{"formula": "(101)-oriented α-cristobalite SiO2 with a single-silanol surface concentration of 4.9 × 10¹⁴ cm⁻²", "case": "surface O atom (bonded to Si, and to Zr of the adsorbate; 0.2 Å below the adsorbate-free surface's top heavy atom) beside the adsorbed product of the step O-H* + ZrCp(NMe2)3 → O-Zr(C5H5)(NMe2)2* + HNMe2, coverage 0.61 per nm²", "xc": "r²SCAN on r²SCAN+rVV10 geometries", "remark": "the product may have lower forms", "ground-state Bader charge of O [e]": -1.49, "Bader charge of O with the core hole (hole charge included) [e]": -0.85}